Formula & Case & Method & Remark & Binding energy E$_b$ of the ruthenium 3d5/2 level with respect to the Fermi energy after calibration to one experimental line [eV] & Ru 3d5/2 CLS relative to the substrate component [eV] \\
\hline
uncovered (0001) face of ruthenium & surface Ru atom (bonded to 9 Ru, and to F of the adsorbate; level with the adsorbate-free surface's top heavy atom; one of 9 alike) beside reacted SF6 (split into F3S (on Ru) and 3 × F (on Ru)), adsorbed at an areal density of 0.99/nm² & PBEsol ΔSCF on r²SCAN+rVV10 geometries & its lab check passed, but had no case like this; other products may be lower & 279.78 & -0.22 \\